Calculated properties

Calculations on the reaction [C2H3O2]* + Hf(NMe2)4 → NMe2* + [C2H3O2]Hf(NMe2)3 (Hf(NMe2)4 = tetrakis(dimethylamido)hafnium) at a full inhibitor layer of acetic acid (bound by AcOH + NH2* → C2H3O2* + NH3; 4.3 per nm²), less one molecule per cell, on amorphous Si3N4 with 4.3 NH2 and 4.3 NH per 100 Å² of surface (at a gas pressure of 10 Pa, in a 1.16 nm² simulation cell) with transition-state theory on rev-vdW-DF2//r2SCAN+rVV10 (remark: not checked against measurements; from a constrained structure, not a true saddle; its edge-sharing tetrahedra may be unusually reactive; one patch of a glass that a learned potential made; the slab has a lower form; with estimated vibrations) yield a log10 of the rate constant of the reaction from the adsorbed state in s⁻¹ (250 °C) of -1.4.
With transition-state theory on rev-vdW-DF2//r2SCAN+rVV10, we obtain for the reaction Ru(tmm)(CO)3 → Ru(tmm)(CO)3* (between the inhibitors; Ru(tmm)(CO)3 = tricarbonyl(trimethylenemethane)ruthenium) at a full inhibitor layer of bis(dimethylamino)dimethylsilane (bound by SiMe2(NMe2)2 → SiC6H17N2* + ½ H2; 2.0 per nm²) on bare Mo(110) (1.54 nm² cell, gas at 10 Pa) (remark: not checked against measurements; from a constrained structure, not a true saddle; the inhibitors move aside, over an unknown barrier; the top may be a constrained point on the way into the layer; with estimated vibrations) a log10 of the rate constant of the reaction from the adsorbed state in s⁻¹ (250 °C) of 10.6.
With transition-state theory on HSE06-D3(BJ)//r2SCAN+rVV10, we obtain for the reaction MoCl5 → MoCl4* + Cl* at a full inhibitor layer of trichloro(propyl)silane (bound by Si(nPr)Cl3 + H* → SiC3H7Cl2* + HCl; 2.7 per nm²) on amorphous Al2O3 with 7.2 OH per nm² (1.11 nm² cell, gas at 10 Pa) (remark: not checked against measurements; from a constrained structure, not a true saddle; one patch of a glass that a learned potential made; the slab has a lower form; with estimated vibrations) a log10 of the rate constant of the reaction from the adsorbed state in s⁻¹ (400 °C) of -2.4.
With transition-state theory on HSE06-D3(BJ)//r2SCAN+rVV10, we obtain for the reaction Hthd → thd* + H* (by O-H scission, opening one of the surface's Si-O bonds; Hthd = 2,2,6,6-tetramethyl-3,5-heptanedione (enol)) on amorphous SiO2 with 4.1 OH/nm² (at a gas pressure of 10 Pa, in a 1.45 nm² simulation cell) (remark: r2SCAN+rVV10 missed its lab check on sticking probabilities; one patch of a glass that a learned potential made; the slab has a lower form; with estimated vibrations) a log10 of the rate constant of the reaction from the adsorbed state in s⁻¹ (250 °C) of -1.8.